compound & system & method & result \\
\hline
gas-phase reaction between TaF$_{5}$ and atomic H yielding TaF$_{4}$ and HF by abstraction & - & ωB97X-D3(BJ) & length of the new hydrogen–fluorine bond in the second reaction product 0.93 angstrom; Mayer bond index for the H-F bond formed in the second product 0.97 \\
the transition state of the gas-phase protolysis MoF6 + HI → MoF5I + HF & singlet path & ωB97X-D3(BJ) & distance between the H and F atoms of the bond being made 1.32 angstrom; H–F Mayer bond order (forming bond) 0.25 \\